DFT results

r2SCAN predicts that an In atom (bonded to 6 O; to 5 O without the defect; 3.37 Å from the defect) at interstitial H (charge +1; as a hydroxyl; nearest metals Zn at 2.5 Å, In at 2.6 Å, In at 2.7 Å, In at 2.9 Å and In at 3.1 Å) in amorphous indium zinc oxide with an atomic In:Zn ratio of 5:1 (remark: such values missed their lab check, which had only other elements; a learned potential made the glass) has a quadrupole coupling constant C_Q of ¹¹⁵In of 224 MHz and an electric-field-gradient (EFG) asymmetry η of 0.17.
HSE06 on r2SCAN geometries gives a Zn atom (bonded to 4 O; 3.77 Å from the defect) at an O vacancy holding one H (charge +1; as H on metal; the missing O was bonded to 1 Ga and 3 Zn; nearest metals Zn at 1.7 Å, Zn at 2.1 Å, Ga at 2.7 Å, Zn at 2.7 Å and Ga at 3.5 Å) in a-In–Ga–Zn–O with cation ratio In:Ga:Zn = 1:3:6 (remark: such values missed their lab check; a learned potential made the glass) a ⁶⁷Zn quadrupole coupling C_Q (eQV_zz/h) of 24.2 MHz.